Crystal & Symmetry & System & Method & Remark & Result \\
\hline
CrFe2Rh & I-4m2 & - & PBEsol & doubtful & electronic density of states near the Fermi level (within about 0.2 eV) 0.988 states/eV per atom; average band velocity magnitude at EF 2.897 10⁵ m/s; near-EF spin polarization -32.81 %; maximum site-projected spin moment 2.300 μB \\
Co5Si3 & Cmmm & with the lattice vectors of Co5Ge3 & PBEsol & - & electronic density of states near the Fermi level (within about 0.2 eV) 0.646 states/eV per atom; near-EF spin polarization -3.06 %; maximum site-projected spin moment 0.471 μB; E_MCA (positive: easy axis, negative: easy plane) 0.013 meV/atom; MAE per unit volume (positive for easy-axis anisotropy) 0.189 MJ/m³; element-resolved orbital moment for the most magnetic element 0.010 μB \\
Al3Co2 & P-3m1 & - & WC & - & electronic density of states near the Fermi level (within about 0.2 eV) 0.778 states/eV per atom \\
tantalum ditelluride & R3m & at 6 GPa & LDA & - & electronic density of states near the Fermi level (within about 0.2 eV) 0.849 states/eV per atom; average band velocity magnitude at EF 2.719 10⁵ m/s \\